Computed values

formula	symmetry	theory	remark	energy of formation [eV per atom]
Cd2PbO4	Pbam	LDA	doubtful: it includes the strain energy of another functional's geometry	-1.30